| formula | symmetry | system | functional | WF [eV] |
|---|---|---|---|---|
| (0 1 0)-oriented Hf2NiP surface | P2_1/m | 7.1 Å film | MS0 | 3.68 |
| (1 1 0)-oriented Mg3ZrAu2 surface | Pmc2_1 | 8.1 Å film | DFT-HSE06 | 3.67 |